Task: estimate the RPA+ on HSE06's orbitals result for As migration by the interstitial mechanism in SiO2 (α-quartz, charge +1) (remark: This record's closed shell isn't the defect's lowest state; In HSE06 the form with 2 unpaired electrons is 0.06 eV lower, and its own barrier is 0.20 eV; The lowest form's or the saddle's largest moves, in the smaller cell and then in HSE06, add up to over 0.8 Å, so HSE06's value is less sure; r2SCAN's value in the smaller cell, where this and the later corrections are taken, differs from the larger cell's by 0.29 eV; In earlier runs, with structures that HSE06 relaxed itself, its barrier was 0.55 eV, so r2SCAN's may not suit this or the later methods; this method missed its lab check).
Answer: diffusion barrier along [0 0 1] 0.35 eV

Q: What does DFT (r2SCAN) give for trigonal FeTi3S6(10-10) in P-31c, trigonal (outermost layer a half-occupied layer of Fe2S4, subsurface Ti3S4)?
A: The change in distance of the outermost Fe atoms from the slab midplane on relaxation is -0.62 Å.

Q: What does DFT (r2SCAN) give for orthorhombic NbRhPt4(001) in Cmmm, orthorhombic (outermost layer NbPt2, subsurface RhPt2)?
A: The E_vac − EF is 5.02 eV.

Task: estimate the hybrid DFT (HSE06) result for tetragonal GdBi2O4Cl(001) in P4/mmm, tetragonal (outermost layer a half-occupied layer of Cl, subsurface Bi, from the bulk band edges).
Answer: E_vac − E_CBM 5.07 eV